Computed values

When w-Al₀.₆₇Sc₀.₃₃N:B with B at 16.7% of cation sites ((0001) film, biaxial strain ε = +2%, one quasi-random cation arrangement in an Al₂₄Sc₁₆B₈N₄₈ cell) is calculated with r²SCAN (remark: the same calculation in r2SCAN+rVV10 missed its lab check), the square of the thickness-mode electromechanical coupling factor kt is 22.3 %. We ran r²SCAN on w-GaN:La with La at 33.3% of cation sites ((0001) film, biaxial strain ε = -1%, one quasi-random cation arrangement in a Ga₃₂La₁₆N₄₈ cell) (remark: not checked against measurements) and found that its square of the thickness-mode electromechanical coupling factor kt is 1.0 %. We ran r2SCAN+rVV10 on wurtzite AlN alloyed with Sc at 25% of cation sites, with Sc filling contiguous (0001) planes in turn (Al₃₆Sc₁₂N₄₈ supercell, cell shape and volume relaxed to zero stress) (remark: this method missed its lab check) and found that its square of the thickness-mode electromechanical coupling factor kt is 6.5 %. We ran r²SCAN on w-Al₀.₇₅Sc₀.₂₅N:Y with Y at 8.33% of cation sites ((0001) film, biaxial strain ε = -3%, one quasi-random cation arrangement in an Al₃₂Sc₁₂Y₄N₄₈ cell) (remark: the same calculation in r2SCAN+rVV10 missed its lab check) and found that its square of the thickness-mode electromechanical coupling factor kt is 7.5 %. When w-Al₀.₆₇Sc₀.₃₃N:Lu with Lu at 4.17% of cation sites (fully relaxed, single Al₃₀Sc₁₆Lu₂N₄₈ SQS) is calculated with r2SCAN+rVV10 (remark: this method missed its lab check), the square of the thickness-mode electromechanical coupling factor kt is 23.1 %. When w-GaN:Sc with Sc at 16.7% of cation sites ((0001) film, biaxial strain ε = 0%, one quasi-random cation arrangement in a Ga₄₀Sc₈N₄₈ cell) is calculated with GGA-PBEsol (remark: not checked against measurements), the square of the thickness-mode electromechanical coupling factor kt is 4.0 %. We ran DFT-LDA on w-GaN:La with La at 4.17% of cation sites (fully relaxed, single Ga₄₆La₂N₄₈ SQS) (remark: not checked against measurements) and found that its square of the thickness-mode electromechanical coupling factor kt is 2.0 %. When wurtzite Al0.67Sc0.33N with Ti on 4.17% of the cation sites and C on 4.17% of the anion sites (stress-free, one quasi-random Al30Sc16Ti2C2N46 cell) is calculated with HSE (remark: the same calculation in r2SCAN+rVV10 missed its lab check), the square of the thickness-mode electromechanical coupling factor kt is 23.1 %. We ran GGA-PBEsol on Be/Hf co-substituted wurtzite GaN with cation-site fractions of 12.5% Be and 12.5% Hf (fully relaxed, single Ga₃₆Be₆Hf₆N₄₈ SQS) (remark: not checked against measurements) and found that its square of the thickness-mode electromechanical coupling factor kt is 8.7 %. When P6_3mc AlN ((0001) film, -2% epitaxial strain) is calculated with r²SCAN (remark: the same calculation in r2SCAN+rVV10 missed its lab check), the square of the thickness-mode electromechanical coupling factor kt is 3.6 %. We ran HSE on wurtzite Al₀.₆₇Sc₀.₃₃N with substitutional Be (4.17% of cations) and substitutional O (4.17% of anions) (fully relaxed, single Al₃₀Sc₁₆Be₂N₄₆O₂ SQS) (remark: the same calculation in r2SCAN+rVV10 missed its lab check) and found that its square of the thickness-mode electromechanical coupling factor kt is 22.3 %. We ran GGA-PBEsol on w-GaN:Sc with Sc at 25% of cation sites ((0001) film, biaxial strain ε = -3%, one quasi-random cation arrangement in a Ga₃₆Sc₁₂N₄₈ cell) (remark: not checked against measurements) and found that its square of the thickness-mode electromechanical coupling factor kt is 1.3 %. We ran HSE on wurtzite ZnO with Al on 12.5% of the cation sites and compensating vacancies on 6.25% of the cation sites (stress-free, one quasi-random Zn39Al6O48 cell) (remark: not checked against measurements) and found that its square of the thickness-mode electromechanical coupling factor kt is 8.0 %. We ran GGA-PBEsol on wurtzite Al₀.₆₇Sc₀.₃₃N:Be (6.25% of cation sites) with compensating N vacancies (2.08% of N sites) (fully relaxed, single Al₂₉Sc₁₆Be₃N₄₇ SQS) (remark: the same calculation in r2SCAN+rVV10 missed its lab check) and found that its square of the thickness-mode electromechanical coupling factor kt is 25.3 %. When Ca/Hf co-substituted wurtzite Al₀.₆₇Sc₀.₃₃N with cation-site fractions of 2.08% Ca and 2.08% Hf (fully relaxed, single Al₃₀Sc₁₆HfCaN₄₈ SQS) is calculated with r²SCAN (remark: the same calculation in r2SCAN+rVV10 missed its lab check), the square of the thickness-mode electromechanical coupling factor kt is 20.4 %. We ran HSE on wurtzite-type ZnO containing Y at 8.33% of cation sites and charge-balancing cation vacancies at 4.17% of cation sites (fully relaxed, single Zn₄₂Y₄O₄₈ SQS) (remark: not checked against measurements; functionals disagree widely) and found that its square of the thickness-mode electromechanical coupling factor kt is 0.0 %. When Sr/Zr co-substituted wurtzite AlN with cation-site fractions of 8.33% Sr and 8.33% Zr (fully relaxed, single Al₄₀Sr₄Zr₄N₄₈ SQS) is calculated with GGA-PBEsol (remark: the same calculation in r2SCAN+rVV10 missed its lab check), the square of the thickness-mode electromechanical coupling factor kt is 7.7 %. We ran r2SCAN+rVV10 on wurtzite GaN:Be (12.5% of cation sites) with compensating N vacancies (4.17% of N sites) (fully relaxed, single Ga₄₂Be₆N₄₆ SQS) (remark: not checked against measurements) and found that its square of the thickness-mode electromechanical coupling factor kt is 1.6 %. We ran DFT-LDA on Ca/Hf co-substituted wurtzite AlN with cation-site fractions of 8.33% Ca and 8.33% Hf ((0001) film, biaxial strain ε = 0%, one quasi-random cation arrangement in an Al₄₀Ca₄Hf₄N₄₈ cell) (remark: the same calculation in r2SCAN+rVV10 missed its lab check) and found that its square of the thickness-mode electromechanical coupling factor kt is 11.5 %. We ran r²SCAN on w-AlN:In with In at 16.7% of cation sites ((0001) film, biaxial strain ε = +3%, one quasi-random cation arrangement in an Al₄₀In₈N₄₈ cell) (remark: the same calculation in r2SCAN+rVV10 missed its lab check) and found that its square of the thickness-mode electromechanical coupling factor kt is 11.9 %. We ran GGA-PBEsol on w-AlN:Er with Er at 4.17% of cation sites (fully relaxed, single Al₄₆Er₂N₄₈ SQS) (remark: the same calculation in r2SCAN+rVV10 missed its lab check) and found that its square of the thickness-mode electromechanical coupling factor kt is 8.4 %. We ran r2SCAN+rVV10 on w-ZnO:Mg with Mg at 66.7% of cation sites ((0001) film, biaxial strain ε = +2%, one quasi-random cation arrangement in a Mg₃₂Zn₁₆O₄₈ cell) (remark: not checked against measurements) and found that its square of the thickness-mode electromechanical coupling factor kt is 43.6 %. When w-AlN:B with B at 16.7% of cation sites ((0001) film, biaxial strain ε = -2%, one quasi-random cation arrangement in an Al₄₀B₈N₄₈ cell) is calculated with DFT-LDA (remark: the same calculation in r2SCAN+rVV10 missed its lab check; linear only in small strains; functionals disagree widely), the square of the thickness-mode electromechanical coupling factor kt is 1.6 %. When wurtzite AlN with Zn on 2.08% of the cation sites and O on 2.08% of the anion sites (stress-free, one quasi-random Al47ZnN47O cell) is calculated with r2SCAN+rVV10 (remark: this method missed its lab check), the square of the thickness-mode electromechanical coupling factor kt is 6.8 %.